Computed values

Q: What does PET-OMat-S (machine-learned potential) give for Ge1 Ni1 O3 [R-3]?
A: The B_0 is 182 GPa.

Task: estimate the HSE result for Cr7 Ge2 Mn1 Si2 W4 [Fmm2].
Answer: magnetic moment 0.77 μB per atom

Task: estimate the DFT-LDA result for ordered InP₀.₆₂₅Sb₀.₃₇₅ [P1].
Answer: calculated energy gap between occupied and unoccupied states 0.000 eV

Q: What does PET-MAD-S 1.6 (machine-learned potential) give for Au1 Cu2 Pd3 Sn8 [Pm]?
A: The B_0 is 82 GPa.

Q: What does HSE give for Ge replacing C in C3 N6 Sc2 [R-3c] (1 in 12)?
A: The lattice parameter along the a axis is 6.022 Å, the c is 29.19 Å, the average distance from the dopant site to its 2 nearest neighbors is 1.703 Å and the ΔV_atom/V_atom is 1.635 %.

Task: estimate the PET-OMat-S (machine-learned potential) result for Ba1 Rh2 Sb1 [R-3m].
Answer: V/N 25.2 Å3/atom

Task: estimate the EV93 result for La1 P5 Y4 [Immm].
Answer: density of electronic states g(E) within roughly 0.2 eV on either side of the Fermi level 0.071 states/eV per atom

Q: What does r²SCAN give for Sb replacing Ti in D022 titanium trialuminide (20% Sb)?
A: The lattice parameter along the a axis is 3.945 Å, the c is 8.370 Å, the average distance from the dopant site to its 12 nearest neighbors is 2.938 Å and the ΔV_atom/V_atom is 4.038 %.